Compound & Functional & Remark & Exchange diffusion barrier with a surface atom [eV] \\
\hline
a single Co adatom on Ta(110) with Ge in a quarter of its top layer & RPBE & not checked against measurements; a lower route may have been missed; a lower site may have been missed; the adatom is metastable, as it's lower once it enters or rearranges the surface; it may sink or react before it hops; the clean slab's structure differs between functionals; the added element's arrangement is assumed & 0.284 \\
single Mo adatom on a coherently strained Rh bilayer on a substrate of Cu(111) & r2SCAN+rVV10 & not checked against measurements; the search for paths was incomplete; the adatom is metastable, as it's lower once it enters or rearranges the surface; it may sink or react before it hops; a saddle lies slightly off the traced path; the adatom is partly embedded, or the surface buckles under it; probably depends on the cell's size; the program warned about an electronic state; the slab's magnetism may be an artefact; the added element's arrangement is assumed & 0.516 \\